DFT results

## CaZnSi2N4 in I-4
DFT (PBEsol) results
effective mass of electrons: 0.34 m_e

## LiLuSi2O6 in R-3
r2SCAN+D3(BJ)-ATM results
ΔEf: -3.02 eV atom⁻¹

## Sc2In2GaN5 in R-3m
DFT (r2SCAN) results
remark: without LO-TO splitting
highest phonon wavenumber at q = 0 (without LO–TO splitting): 646 cm-1

## Al2Ti4O11 in P-1
rVV10 results
compression modulus: 43 GPa

## YNi2SiP in I4mm
DFT (PBEsol) results
lowest zone-center optical phonon frequency (negative if imaginary): 153.5 cm-1

## ZnCd2STe2 in P3m1
PBEsol+SOC results
remark: without LO-TO splitting
highest phonon wavenumber at q = 0 (without LO–TO splitting): 273 cm-1

## Hg2Cd2SeTe3 in Fmm2
DFT (r2SCAN) results
polycrystalline shear modulus in the Voigt-Reuss-Hill approximation: 13.93 GPa
Hill-averaged Young's modulus: 37.70 GPa
Poisson's ratio (Voigt–Reuss–Hill average): 0.353
polycrystalline longitudinal elastic wave velocity vl: 3.026 km s⁻¹
transverse elastic wave velocity in the polycrystal: 1.444 km s⁻¹

## In2Al2AsP3 in P3m1
vdW-DF3-opt1 results
atomic volume: 23.6 Å^3/atom

## HgSnZn2Te4 in I-4
PET-OMAD-S (machine-learned potential) results
atomic volume: 33.3 Å^3/atom

## Ag3AuIn8 in Pm-3m
PET-OMAD-S (machine-learned potential) results
ΔEf: -0.08 eV atom⁻¹

## Hg4SSe2Te in Cmmm
DFT (PBEsol) results
average DOS within approximately ±0.2 eV of the Fermi level: 0.517 states/eV per atom
polycrystalline shear modulus in the Voigt-Reuss-Hill approximation: 19.89 GPa
Hill-averaged Young's modulus: 54.55 GPa
Poisson's ratio (Voigt–Reuss–Hill average): 0.371
polycrystalline longitudinal elastic wave velocity vl: 3.113 km s⁻¹
transverse elastic wave velocity in the polycrystal: 1.408 km s⁻¹

## InGaAlP3 in P3m1, (0001) in-plane biaxial strain of +0.5%
GFN1-xTB (tight binding) results
atomic volume: 23.4 Å^3/atom

## chalcopyrite ZnSnP2 in I-42d, +2.4% biaxial strain in the (100) plane, other dimensions held
DFT (r2SCAN) results
avg. NN distance rNN: 2.457 Å
minimum first-shell coordination distance d_min of Sn: 2.555 Å
longest center-to-vertex distance in the Sn coordination polyhedron: 2.556 Å

## MgCd2S2Se in Imm2
PET-MAD-S 1.6 (machine-learned potential) results
ΔEf: -1.06 eV atom⁻¹

## BaSrSn2S4 in P2/m, at the lattice parameters of BaSrSn2Se4
hybrid DFT (HSE06) results
calculated Eg: 1.97 eV

## Zr4GeC2P in P-6m2
HISS results
calculated Eg: 0.00 eV

## Al2NP in Pmn2_1
DFT (PBEsol) results
lowest zone-center optical phonon frequency (negative if imaginary): 81.47 cm-1
isotropic average of the lattice thermal conductivity tensor at 300 K: 28.45 W/m·K
average lattice thermal conductivity of the isotopically pure crystal at 300 K: 28.46 W/m·K

## WTi2C2Si in P63/mmc
SCAN+rVV10 results
ΔEf: -0.60 eV atom⁻¹

## Mg2HfO4 in Fd-3m, under 4 GPa pressure
DFT (r2SCAN) results
remark: without LO-TO splitting
highest phonon wavenumber at q = 0 (without LO–TO splitting): 816 cm-1

## K2TaNbO6 in Imm2, -1% biaxial strain in the (010) plane
DFT (r2SCAN) results
remark: doubtful: the cell's symmetry or starting geometry may have kept it from a lower structure
avg. NN distance rNN: 2.153 Å

## Ca4Ag3AuAs4 in Imm2, at the lattice parameters of Ca4Ag3AuP4
DFT (PBEsol) results
average DOS within approximately ±0.4 eV of the Fermi level: 0.212 states/eV per atom

## Tl2FBr in R-3m
SG4 results
static dielectric constant ε0: 37.0

## ZrTi2TaGe2 in P4mm
DFT (PBEsol) results
atomic volume: 16.7 Å^3/atom

## Ni2AuGa in P4/mmm, (001) in-plane biaxial strain of +1.2%
WC results
atomic volume: 13.1 Å^3/atom